Computed values

formula; symmetry; system; theory; remark; a_iso(²⁷Al) [MHz]; ²⁷Al anisotropic hyperfine constant b (A∥ = a + 2b) [MHz]
AlN; -; point defect Zr_{Al}, charge -1, spin 1, about C3v symmetry, nucleus: Al with 4 N at 1.83 to 1.90 Å, 3.2 Å from the atom with the most spin, mean of 6 alike; HSE06; the isotropic part lacks core polarization; 9.99; 0.61
HfZrO4; Pc; Al on Hf's site next to Y on Zr's site, polar orthorhombic phase, Hf and Zr in alternate (001) planes, charge -1, spin 1/2, about C1 symmetry, nucleus: Al with 6 O at 1.91 to 2.02 Å, part of the defect, 1.93 Å from the atom with the most spin; PBEsol on HSE06 geometries; "this charge is never the stable one; the isotropic part lacks core polarization"; -23.2; 0.75
θ-Al2O3; C2/m; F on O's site next to a vacancy of O, charge 0, spin 1/2, on the O site with 3 Al at a mean 1.83 Å and the O site with 3 Al at a mean 1.79 Å, about C1 symmetry, nucleus: Al with 5 O at 1.88 to 2.04 Å, 2.84 Å from the atom with the most spin; HSE06; the isotropic part lacks core polarization; 575; 21.0
zircon (ZrSiO4); -; (Y_{Zr} + Al_{Si}) complex, charge -1, spin 1/2, about Cs symmetry, nucleus: Al with 4 O at 1.70 to 1.80 Å, part of the defect, 1.8 Å from the atom with the most spin; HSE06; the isotropic part lacks core polarization; -23.1; 1.48
diamond (C); -; (O_{C} + Al_{C}) complex, charge -2, spin 1/2, about C1 symmetry, nucleus: Al with 1 O at 1.64 Å and 4 C at 1.81 to 2.21 Å, part of the defect, 2.5 Å from the atom with the most spin; HSE06; the isotropic part lacks core polarization; -8.15; 1.50
h-BN; -; (N_{B} + Al_{B}) complex, at the measured lattice, charge +1, spin 1/2, about C1 symmetry, nucleus: Al with 4 N at 1.74 to 2.04 Å, part of the defect, 2.75 Å from the atom with the most spin; PBEsol on HSE06 geometries; the isotropic part lacks core polarization; 13.9; 1.76
beta-Si3N4; P63/m; Al on Si's site next to B on Si's site, charge -1, spin 1/2, about Cs symmetry, nucleus: Al with 4 N at 1.82 to 1.90 Å, part of the defect, 1.9 Å from the atom with the most spin; HSE06; the isotropic part lacks core polarization; -25.5; -0.35
α-quartz GeO2; -; (Y_{Ge} + Al_{Ge}) complex, charge -1, spin 1/2, about C1 symmetry, nucleus: Al with 4 O at 1.72 to 1.81 Å, part of the defect, 1.81 Å from the atom with the most spin; r²SCAN on HSE06 geometries; the isotropic part lacks core polarization; -29.9; 1.06
hafnon (HfSiO4); -; (H_{i} + Al_{Si}) complex, charge -1, spin 1/2, about C1 symmetry, nucleus: Al with 4 O at 1.73 to 1.75 Å and 1 H at 1.93 Å, part of the defect, 1.93 Å from the atom with the most spin; PBEsol on HSE06 geometries; "this charge is never the stable one; the isotropic part lacks core polarization"; -15.5; 2.62
monoclinic ZrO2; -; (N_{O} + Al_{Zr}) complex, charge +3, spin 1/2, on the O site with 3 Zr at a mean 2.09 Å, about C1 symmetry, nucleus: Al with 4 O at 1.81 to 1.89 Å and 1 N at 1.92 Å, part of the defect, 1.92 Å from the atom with the most spin; r²SCAN on HSE06 geometries; the isotropic part lacks core polarization; 16.0; 3.71